DFT results

compound & case & method & remark & harmonic wavenumber (intensity-weighted mean) [cm-1] \\
\hline
hydroxylated (101) face of α-cristobalite SiO$_{2}$ with 4.9 OH nm⁻² present as single silanols & band of the bend of OH bonded to Si (mixed with the Si-O stretch of OH bonded to Si; motion of the slab's own bonds; the 3rd highest in wavenumber of 3 such; 2 modes per cell) at the reacting site before the step Hf-O-H* + HfCl4 → Hf-O-HfCl3* + HCl (earlier: HfCl4 binds at O-H and loses Cl as HCl, then H2O replaces the grafted group's Cl with OH, releasing HCl (three times)), 1.6 nm² cell & rev-vdW-DF2 & such values missed their lab check in r2SCAN+rVV10 & 867 \\